When a surface Ir atom (bonded to 9 Ir, and to C of the adsorbate; 1.1 Å below the adsorbate-free surface's top heavy atom) beside reacted GaEt3 (split into C2H5Ga (on Ir and O), C2H5 (on O) and C2H5 (on Ir)) on (2×2)-O_fcc/Ir(111) at θ_O = 0.25 (coverage 0.98 × 10¹⁴ cm⁻²) is calculated with r2SCAN ΔSCF on r2SCAN+rVV10 geometries (remark: its lab check passed, but had no case like this; other products may be lower), the Ir 4f7/2 binding energy (referenced to the Fermi level, calibrated to one measured line) is 60.31 eV, the binding energy offset of the iridium 4f7/2 photoemission peak from the substrate's own peak is -0.50 eV, the ΔBE_initial(Ir 4f7/2) vs. substrate peak is -0.60 eV and the ΔBE_final(Ir 4f7/2) vs. substrate peak is 0.10 eV.